At the r2SCAN level, SrCaTiNbO6 [F-43m] shows a ρ of 4.91 g/cm3, a decomposition energy (negative if stable) of 49 meV per atom, a cohesive energy E_c of 6.45 eV/atom and a DOS at E_F of 0.21 per eV per atom.
At the r2SCAN level, Nb4CoGe [P4/mcc] shows a ρ of 8.53 g/cm3, a decomposition energy (negative if stable) of 34 meV per atom, a cohesive energy E_c of 5.97 eV/atom and a DOS at E_F of 0.81 per eV per atom.
According to r2SCAN, ScNbGaC [P-6m2] has a ρ of 5.90 g/cm3, a decomposition energy (negative if stable) of 41 meV per atom, a cohesive energy E_c of 5.90 eV/atom and a DOS at E_F of 0.32 per eV per atom.
According to rev-vdW-DF2, HfS3 [P21/m] has a ρ of 5.60 g/cm3 and a decomposition energy (negative if stable) of -56 meV per atom. Experiment gives it a density of 5.7 g/cm³.
According to r2SCAN, Y4NiAu3 [Pmm2] has a ρ of 9.10 g/cm3, a decomposition energy (negative if stable) of 13 meV per atom, a cohesive energy E_c of 4.72 eV/atom and a DOS at E_F of 0.63 per eV per atom.
At the r2SCAN level, NiAl2 [Fm-3m] shows a ρ of 4.17 g/cm3, a decomposition energy (negative if stable) of 89 meV per atom, a cohesive energy E_c of 4.39 eV/atom and a DOS at E_F of 0.42 per eV per atom.
At the r2SCAN+rVV10 level, paraelectric Sn2P2S6 shows a ρ of 3.55 g/cm3, a decomposition energy (negative if stable) of -23 meV per atom and a cohesive energy E_c of 3.67 eV/atom. Measurements on Sn2P2S6 (Pc) find a density of 3.54 g/cm³ (298 K).
According to r2SCAN, Ga2TeS2 [I41md] has a ρ of 4.21 g/cm3, a decomposition energy (negative if stable) of -21 meV per atom and a cohesive energy E_c of 3.45 eV/atom.
According to r2SCAN, GeTe [Pnma] has a ρ of 5.57 g/cm3, a decomposition energy (negative if stable) of 60 meV per atom and a cohesive energy E_c of 3.08 eV/atom. In experiments on GeTe (R3m), the density is 6.2 g/cm³ and the cohesive energy is 589 kJ/mol (heats of formation).
According to r2SCAN+rVV10, Cd3Te2Se [Imm2] has a ρ of 5.73 g/cm3, a decomposition energy (negative if stable) of 8 meV per atom and a cohesive energy E_c of 2.53 eV/atom.
At the r2SCAN level, B1 YS shows a ρ of 4.76 g/cm3, a decomposition energy (negative if stable) of -28 meV per atom, a cohesive energy E_c of 5.80 eV/atom and a DOS at E_F of 0.45 per eV per atom. In the lab, YS (Fm-3m) shows a density of 4.92 g/cm³ (cubic).
At the r2SCAN level, Ga4SnSb2Se [I-42m] shows a ρ of 5.36 g/cm3, a decomposition energy (negative if stable) of 44 meV per atom and a cohesive energy E_c of 3.03 eV/atom.